DFT results

HSEsol gives VInO₃ (space group R3c, No. 161) a calculated band gap of 1.87 eV.
HSE12s gives RbNbCl₆(11-20) (space group R-3m, No. 166) (film 19.2 angstroms in thickness) a calculated band gap of 3.37 eV.
DFT-r2SCAN gives the (110) surface of Zr4CrZn3 (space group P4/mmm) (6.9 Å film) (remark: doubtful) a total magnetic moment per atom of 0.51 μ_B/atom.
DFT-PBEsol gives Sc₃ZnC (space group Cmcm, No. 63) a formation energy of -0.41 eV atom⁻¹.
DFT-PBEsol gives Ag₂InGaSe₂Te₂(100) (space group C2, No. 5) (film 6.2 angstroms in thickness) (remark: doubtful: the cells may differ in a second way, such as a distortion that only some of them made, so their differences needn't come from the stated change) a conduction band minimum below the vacuum level of 4.72 eV.
DFT-HSE06 predicts that the point defect Sn_Ta (site 2 of 2) in HfTa₂NbC₄ (space group Pmm2, No. 25) (1-in-8 replacement) has a DOS near EF (about ±0.4 eV) of 0.235 states/eV per atom.
DFT-PBEsol gives LaZrSi(100) (space group P4/nmm, No. 129) (film 8.5 angstroms in thickness) a surface formation energy of 1.32 J/m².
DFT-r2SCAN gives the point defect Pd_Ti in TiAu₄ (space group C2/m, No. 12) (1-in-6 replacement) a unit-cell parameter a of 9.200 Å, a b of 4.002 Å, a unit cell dimension c of 6.516 Å, a mean dopant–neighbour distance over the 12 closest atoms of 2.890 Å and a relative change in volume per atom of 0.003 %.
DFT-r2SCAN gives the point defect Pb_Ag (next to 12 Ag) in Ag₃Cu₂ (space group R-3m, No. 166) (1-in-21 replacement) a unit-cell parameter a of 2.825 Å, a unit cell dimension c of 33.47 Å, a mean dopant–neighbour distance over the 12 closest atoms of 2.956 Å and a relative change in volume per atom of 2.010 %.
HISS predicts that MnFe₂F₈(101) (space group I-42m, No. 121) (film 8.7 angstroms in thickness) (remark: not the ground state; doubtful: this k-mesh is coarse for a metal) has a valence band maximum below the vacuum level of 10.09 eV.
DFT-PBEsol predicts that RhPd₈ (space group I4/mmm, No. 139) has a DOS near EF (about ±0.4 eV) of 1.760 states/eV per atom.
DFT-HSE06 gives a neutral Si vacancy (site 1 of 2) in In2SiO5 (space group P-1) (32-atom cell, from the pure elements) a formation energy of 15.01 eV.